When Ir substituting for Co (site 3 of 3) in TaCo3 (I4/mmm) (1 in 24) is calculated with r2SCAN+rVV10, the density of electronic states g(E) within roughly 0.4 eV on either side of the Fermi level is 1.014 states/eV per atom.
We ran hybrid DFT (HSE06) on a neutral Ni vacancy (site 2 of 4) in MgY3Ni8 (Cm) (36-atom cell) and found that its density of electronic states g(E) within roughly 0.4 eV on either side of the Fermi level is 0.450 states/eV per atom.
When the niobium molybdenum nitride Nb2Mo3N5 (P-6m2) is calculated with SG4, the density of electronic states g(E) within roughly 0.4 eV on either side of the Fermi level is 0.447 states/eV per atom.
When the Nb-V-Mo-Mn compound Nb5VMoMn (Amm2) is calculated with BEEF-vdW, the density of electronic states g(E) within roughly 0.4 eV on either side of the Fermi level is 1.014 states/eV per atom.
We ran hybrid DFT (HSE06) on a neutral P vacancy (VP) (next to 2 Mo, 1 P and 2 W) in Mo2W2P5As3 (Cm) (36-atom supercell) and found that its density of electronic states g(E) within roughly 0.4 eV on either side of the Fermi level is 0.243 states/eV per atom.
When a neutral Pd vacancy (12-fold site) in CrPd5P (P4/mmm) (28-atom cell) is calculated with HISS, the density of electronic states g(E) within roughly 0.4 eV on either side of the Fermi level is 0.248 states/eV per atom, the DOS spin polarization near EF is 25.58 %, the total spin magnetic moment of the cell is 14.93 μB and the highest spin moment of any atom is 3.595 μB.
When Cr substituting for Pt in L12 Fe3Pt (Pm-3m) (1 in 8) is calculated with DFT-PBEsol (remark: doubtful), the density of electronic states g(E) within roughly 0.4 eV on either side of the Fermi level is 1.254 states/eV per atom, the DOS spin polarization near EF is -22.49 %, the total spin magnetic moment of the cell is 58.97 μB and the highest spin moment of any atom is 2.570 μB.
When a neutral Nb-on-Ti antisite in TiNb2Pt (P42/mmc) (32-atom cell) is calculated with hybrid DFT (HSE06), the density of electronic states g(E) within roughly 0.4 eV on either side of the Fermi level is 0.596 states/eV per atom.
When the barium iridium fluoride BaIrF6 (R-3m) is calculated with DFT-PBEsol, the density of electronic states g(E) within roughly 0.4 eV on either side of the Fermi level is 0.640 states/eV per atom, the DOS spin polarization near EF is -59.10 % and the highest spin moment of any atom is 0.550 μB.
We ran SOGGA on a neutral Au-on-La antisite (AuLa) (site 1 of 3) in La-Rh-Au compound La5Rh2Au (Fmmm) (32-atom supercell) and found that its density of electronic states g(E) within roughly 0.4 eV on either side of the Fermi level is 0.979 states/eV per atom.
When Sc2VIr5B2 (P4/mbm) is calculated with DFT (LDA), the density of electronic states g(E) within roughly 0.4 eV on either side of the Fermi level is 0.617 states/eV per atom, the DOS spin polarization near EF is 17.17 % and the highest spin moment of any atom is 0.583 μB.
We ran rev-vdW-DF2 on Ti2ZnN (P63/mmc) and found that its density of electronic states g(E) within roughly 0.4 eV on either side of the Fermi level is 0.567 states/eV per atom.
When the barium indium selenide Ba2InSe4 (P2_1/m) is calculated with hybrid DFT (HSE06), the density of electronic states g(E) within roughly 0.4 eV on either side of the Fermi level is 0.049 states/eV per atom.
When the hafnium zirconium nitride Hf4Zr3N8 (C2/m) is calculated with r2SCAN+SOC, the density of electronic states g(E) within roughly 0.4 eV on either side of the Fermi level is 0.196 states/eV per atom.
We ran HSE12s on a neutral Al-on-Ni antisite (AlNi) in Ni-Cu-Al compound NiCu2Al (I-4m2) (32-atom supercell) and found that its density of electronic states g(E) within roughly 0.4 eV on either side of the Fermi level is 0.273 states/eV per atom.
We ran DFT (r2SCAN) on an In atom occupying a Pd lattice site (In_Pd) (site 2 of 4) in Y-V-Pd compound YV2Pd9 (P4/mmm) (sublattice concentration 1/18) (remark: doubtful) and found that its density of electronic states g(E) within roughly 0.4 eV on either side of the Fermi level is 0.530 states/eV per atom.
When a neutral Au vacancy (VAu) (8-fold site) in Sr-Au-Ga-Bi compound Sr2Au3Ga4Bi (P-4m2) (30-atom supercell) is calculated with hybrid DFT (HSE06), the density of electronic states g(E) within roughly 0.4 eV on either side of the Fermi level is 0.306 states/eV per atom.
We ran DFT-PBEsol on a neutral Ta vacancy (VTa) in Ta-Ru-Pt-Pd compound TaRuPtPd (Pmmm) (32-atom supercell) and found that its density of electronic states g(E) within roughly 0.4 eV on either side of the Fermi level is 0.819 states/eV per atom.
We ran hybrid DFT (HSE06) on a Re atom occupying a Pt lattice site (RePt) in MnP-type PtSi (sublattice concentration 1/16) and found that its density of electronic states g(E) within roughly 0.4 eV on either side of the Fermi level is 0.191 states/eV per atom.
We ran hybrid DFT (HSE06) on Na substituting for Sr in Sr2Zn7Al (C222) (1 in 6) and found that its density of electronic states g(E) within roughly 0.4 eV on either side of the Fermi level is 0.398 states/eV per atom.
We ran rev-vdW-DF2 on an In atom occupying a Ti lattice site (InTi) in TiHfS2Se2 (P2/m) (sublattice concentration 1/4) and found that its density of electronic states g(E) within roughly 0.4 eV on either side of the Fermi level is 0.254 states/eV per atom.
When a neutral Se vacancy (VSe) (site 2 of 3) in WTaSe3Te (Imm2) (24-atom supercell) is calculated with rVV10, the density of electronic states g(E) within roughly 0.4 eV on either side of the Fermi level is 0.478 states/eV per atom.
When an As atom occupying an Au lattice site (AsAu) in NiAs-type SnAu (sublattice concentration 1/16) is calculated with DFT (LDA), the density of electronic states g(E) within roughly 0.4 eV on either side of the Fermi level is 0.381 states/eV per atom.
When Pd substituting for Co (8-fold site) in Ru3Co3Ni2Al4 (P2/m) (16.7% Pd) is calculated with DFT (LDA), the density of electronic states g(E) within roughly 0.4 eV on either side of the Fermi level is 1.026 states/eV per atom, the DOS spin polarization near EF is -4.00 % and the highest spin moment of any atom is 0.399 μB.
When a neutral As vacancy (VAs) in tantalum arsenide Ta3As (P1) (32-atom supercell) is calculated with hybrid DFT (HSE06), the density of electronic states g(E) within roughly 0.4 eV on either side of the Fermi level is 0.479 states/eV per atom.
We ran DFT (r2SCAN) on a neutral Pd interstitial (Pd_i) in palladium niobium sulfide PdNb2S6 (C2/m) (27-atom supercell) and found that its density of electronic states g(E) within roughly 0.4 eV on either side of the Fermi level is 0.234 states/eV per atom.
When Fe4La4Si5Ge3 (Cm) is calculated with DFT (r2SCAN), the density of electronic states g(E) within roughly 0.4 eV on either side of the Fermi level is 0.523 states/eV per atom and the enthalpy of mixing ΔH_mix from the P21/m end members LaFeSi2 and LaFeGe2 is -14.09 meV per atom.
We ran r2SCAN-L on the cadmium tin sulfide Cd3SnS4 (P4/mmm) and found that its density of electronic states g(E) within roughly 0.4 eV on either side of the Fermi level is 0.101 states/eV per atom.
We ran hybrid DFT (HSE06) on N substituting for O (4-fold site) in Ni3O8 (R-3) (1 in 24) (remark: not the ground state) and found that its density of electronic states g(E) within roughly 0.4 eV on either side of the Fermi level is 0.144 states/eV per atom, its DOS spin polarization near EF is 100 %, its total spin magnetic moment of the cell is 11 μB and its highest spin moment of any atom is 1.560 μB.
When Y6Sn3N2 (I4/mmm) is calculated with DFT (r2SCAN), the density of electronic states g(E) within roughly 0.4 eV on either side of the Fermi level is 0.138 states/eV per atom.
When a neutral Al-on-Co antisite in CoAl3 (Cmcm) (24-atom cell) is calculated with hybrid DFT (HSE06), the density of electronic states g(E) within roughly 0.4 eV on either side of the Fermi level is 0.249 states/eV per atom.
We ran HISS on a W atom occupying a Ti lattice site (WTi) in hafnium titanium copper germanide HfTiCu2Ge4 (P4mm) (sublattice concentration 1/4) and found that its density of electronic states g(E) within roughly 0.4 eV on either side of the Fermi level is 0.215 states/eV per atom.